Crystal, Space group, Functional, Result
monoclinic trisodium hexafluoromanganate, No. 14, r2SCAN+U, avg. spin mag. moment per Mn (own + induced) 4 μ_B
monoclinic Ba2CsO6Pu, No. 14, DFT-r2SCAN, energy above the convex hull 0.0 meV per atom; energy of cohesion 5.22 eV per atom; calculated density 6.33 g/cm^3; spin-orbit-corrected formation energy per atom -2.785 eV per atom